DFT results

1. cubic BaZrO₃ in No. 221, -3% biaxial strain in the (110) plane: vdW-DF-C09 effective mass of electrons 0.45 m_0
2. NaSrRhF6 in P312, +2.4% biaxial strain in the (0001) plane: PBEsol (remark: doubtful) effective mass of electrons 4.71 m_0